DFT results

Sr-doped rocksalt Zn0.67Mg0.33O with 16.7% of the cation sites substituted (fully relaxed, single Zn24Mg16Sr8O48 SQS) was studied in LDA (remark: not checked against measurements), where its lattice parameter a equals 4.394 Å.